DFT results

- Al2YLaO6 (P4/mmm, #123): MACE-MPA-0 (machine-learned potential) volume 10.7 Å^3/atom
- FeGaV6 (Pm-3, #200): MACE-MPA-0 (machine-learned potential) volume 12.9 Å^3/atom
- YGeTeO6 (P312, #149): MACE-MPA-0 (machine-learned potential) volume 13.0 Å^3/atom
- V3Pb2O8 (C2/m, #12): SevenNet-l3i5 (machine-learned potential) volume 14.1 Å^3/atom